The reaction O-H* + Ru(EtCp)2 → O-Ru(EtCp)* + EtCpH (Ru(EtCp)2 = bis(ethylcyclopentadienyl)ruthenium) at a full inhibitor layer of (diethylamino)trimethylsilane (bound by SiMe3(NEt2) + H* → SiC3H9* + C4H11N; 2.8 per nm²), less one molecule per cell, on amorphous SiO2 surface bearing 4.1 OH groups per nm² (surface cell area 1.45 nm², p = 10 Pa) was studied in transition-state theory on HSE06-D3(BJ)//r²SCAN+rVV10 (remark: not checked against measurements; one patch of a glass that a learned potential made; the slab has a lower form; with estimated vibrations), where its Arrhenius activation energy of the reaction from the adsorbed state at 250 °C equals 2.66 eV, its log10 of the first-order rate constant for reaction of the adsorbed species, in s⁻¹, at 250 °C equals -14.6, its base-10 logarithm of the reverse rate coefficient in s⁻¹ at 250 °C equals 6.1, its Arrhenius activation energy for product desorption into the gas phase at 250 °C equals 0.88 eV, its log10 k in s⁻¹ for the product desorption step at 250 °C equals 9.3 and its log10 of the reaction probability per impingement at T = 250 °C equals -25.1.